Simulation summary

1. gaseous BMe2(NSi2H6)⁻, doublet, anion of: (disilylamino)dimethylborane: ωB97X-D3(BJ) (remark: the ion is at best metastable) B(center)–C(ligand) distance 1.611 Å, interatomic distance d(B-N) 1.553 Å, angle between two B–C bonds 118 deg, smallest C–B–N bond angle 115 deg, widest angle at boron between B–C and B–N bonds 116 deg